When Ba2Sr2BiBr5 [Immm] is calculated with r2SCAN+rVV10 (remark: the crystal is unstable), the energy required to release solid Br is 2.83 eV per Br atom.